| Formula | Symmetry | Case | Method | Remark | ΔEf [eV atom⁻¹] | measured |
|---|---|---|---|---|---|---|
| YGa4InN6 | P3m1 | - | MACE-MPA-0 (machine-learned potential) | - | -0.48 | - |
| GeSn3 | P2/m | - | LDA | - | 0.04 | - |
| LiSbSe2 | Cm | - | PBE | doubtful: it includes the strain energy of another functional's geometry | -0.62 | - |
| TaSe2 (tantalum diselenide) | C2/m | - | optB88-vdW | - | -0.83 | - |
| Ga6BSi2 | P-62m | - | SevenNet-l3i5 (machine-learned potential) | - | 0.28 | - |
| Ir3Ta3Ge2Si | P-6 | - | PBEsol | - | -0.52 | - |
| CrRh2BiO6 | R3 | - | PBE+U | - | -1.48 | - |
| AgRu2Ta | Fm-3m | - | MACE-MPA-0 (machine-learned potential) | - | 0.12 | - |
| ZnHgMg2Te4 | R3m | - | r2SCAN | doubtful: it includes the strain energy of another functional's geometry | -0.70 | - |
| ZnNiN2Cl2 | Amm2 | - | rev-vdW-DF2 | - | 0.18 | - |
| Cd3SeTe2 | P3m1 | - | PET-OMAD-S (machine-learned potential) | - | -0.43 | - |
| zinc blende SiGe | - | - | r2SCAN | doubtful: it includes the strain energy of another functional's geometry | 0.02 | - |
| TiZrCa2O6 | I4/m | - | PBE | - | -3.20 | - |
| 6H-silicon carbide | - | - | MACE-MPA-0 (machine-learned potential) | doubtful: it includes the strain energy of another functional's geometry | -0.28 | formation enthalpy = -65.2 kJ/mol (6H, 298 K) |
| PtSSe | P-3m1 | P-3m1 order with 12% unlike pairs | PBE+D3(BJ) | - | -0.41 | - |
| InCsO2 | P6_3/mmc | - | WC | doubtful: it includes the strain energy of another functional's geometry | -1.50 | - |